Computed values

When Ga2SeS in Pm, No. 6 is calculated with LDA, the direction-averaged hole mass mh (harmonic mean) is 0.304 mₑ.
When a nanosheet of Ge2O3 in R-3, No. 148 (2-layer stack) is calculated with LDA, the direction-averaged hole mass mh (harmonic mean) is 1.488 mₑ.
When CdTe is calculated with BLYP, the direction-averaged hole mass mh (harmonic mean) is 0.095 mₑ and the highest Gamma-point phonon wavenumber of the calculated cell is 125.2 cm^-1. Experiment gives it a hole mass of 0.66 m_e (zincblende, 77 K).
We ran HISS on PdSi3P2 in P1, No. 1 and found that its direction-averaged hole mass mh (harmonic mean) is 0.288 mₑ.
When BiSb3Te6 in Pm, No. 6 is calculated with r2SCAN+D3(BJ), the direction-averaged hole mass mh (harmonic mean) is 0.159 mₑ.
When CrGaSe3 in Cmc21 is calculated with r2SCAN+rVV10, the direction-averaged hole mass mh (harmonic mean) is 0.554 mₑ and the maximum site-projected spin moment is 3.147 μB.
We ran r²SCAN on Ag6Ga4Al2Se9S3 in P1, No. 1 and found that its direction-averaged hole mass mh (harmonic mean) is 0.415 mₑ and its Ag3Ga2AlSe6–Ag3Ga2AlS6 mixing energy (I-4 endmembers as reference) is 2.568 meV per atom.
We ran GGA-PBEsol on YScTa2Ir4SbP3 in Pm (remark: doubtful) and found that its direction-averaged hole mass mh (harmonic mean) is 0.649 mₑ.
We ran HSE on RbPt2Se2S in C2/m and found that its direction-averaged hole mass mh (harmonic mean) is 0.867 mₑ and its RbPt2Se3–RbPt2S3 mixing energy (R-3m endmembers as reference) is 2.956 meV per atom.
When Cd3SSeTe in Cc, No. 9 is calculated with EV93, the direction-averaged hole mass mh (harmonic mean) is 0.364 mₑ.
When a sheet of Hf2ZrSnS8 in Pm (2 layers) is calculated with rev-vdW-DF2, the direction-averaged hole mass mh (harmonic mean) is 0.353 mₑ.
We ran GGA-PBEsol on Mg2CdZnSe4 in P3m1, No. 156 and found that its direction-averaged hole mass mh (harmonic mean) is 0.377 mₑ, its Voigt–Reuss–Hill shear modulus is 16.60 GPa, its E_Hill is 44.97 GPa, its c11 is 74.62 GPa and its c12 is 42.30 GPa.
We ran GGA-PBEsol on NaLi2Au3C6 in R32, No. 155 (remark: doubtful) and found that its direction-averaged hole mass mh (harmonic mean) is 1.156 mₑ.
When Rb2TeCl4I2 in I4/m, No. 87 is calculated with AM05, the direction-averaged hole mass mh (harmonic mean) is 1.462 mₑ.
When ScIn4N5 in Cm, No. 8 is calculated with r²SCAN (remark: doubtful), the direction-averaged hole mass mh (harmonic mean) is 0.364 mₑ.
We ran rev-vdW-DF2 on InSbO3 in R-3 and found that its direction-averaged hole mass mh (harmonic mean) is 2.002 mₑ.